TiCu4Zn [Pmmm] by r²SCAN -> shear modulus of elasticity 47.5 GPa, Young's modulus (Y) 128 GPa, Poisson's ratio σ 0.35, calculated density 8.07 g/cc, bulk modulus under hydrostatic loading 144 GPa, universal anisotropy 3.1
CuPdSe₂ [P-1, triclinic] by r²SCAN -> average Cu Bader charge 0.47 e, average Pd Bader charge 0.16 e, average Se Bader charge -0.31 e
AgAu₆Zn₂ [P-62m, hexagonal] by r²SCAN -> volume 17 Å3/atom
C20H12Br2N2 [P-1] by r2SCAN+rVV10 -> density of states effective mass for electrons 11 m₀, effective density of states in the conduction band at 300 K 9e+20 cm⁻³, energy distance from the lowest conduction band to the next 0.04 eV, hole effective mass mh* 3.5 m₀, effective hole mass for density of states calculations 3.3 m₀, Nv at 300 K 1.5e+20 cm⁻³
LiAmTi₂O₆ [Pmc2₁, orthorhombic] by r2SCAN shifted to the HSE06 gap -> direct optical absorption onset E_onset at 1 μm⁻¹ 3.26 eV, calculated absorption onset relative to the band gap 0.06 eV, direct optical absorption onset E_onset at 10 μm⁻¹ 3.33 eV, α_dir(589 nm) 0.00 per μm, ideal solar conversion efficiency of a 0.5 micron thick PV cell without phonon-assisted absorption 1.9 %
CoTe2O5 [Pbcn] by r2SCAN+U shifted to the HSE06 gap -> long-wavelength index of refraction 2.14, high-frequency dielectric constant 4.58, refractive index at 589 nm 2.22, double refraction at long wavelengths 0.049, double refraction for 589 nm light 0.061, Abbe number (νd) 18
CoPdSb6 [C2/m], 121Sb Mössbauer spectrum by r2SCAN+rVV10 -> average isomer shift relative to InSb -1.12 mm/s
1T-CrS₂ by r2SCAN+rVV10 (remark: metallic, and in good metals electrons carry most of the heat) -> Pugh's ratio B/G 1.87, longitudinal wave speed cL 5.08 km s⁻¹, shear sound velocity 2.84 km s⁻¹, mean sound velocity vm 3.16 km s⁻¹, Debye temperature TD 364 K, minimum phonon thermal conductivity 0.90 W m-1 K-1